First-principles data

With HISS, we obtain for Cl₄InK₂Rb (P2/m) (+1.5% (001) biaxial strain, out-of-plane dimension fixed) a calculated smallest direct gap of 4.735 eV. With DFT-HSE06, we obtain for AsBiOSr₄ (I4mm) a calculated smallest direct gap of 1.764 eV.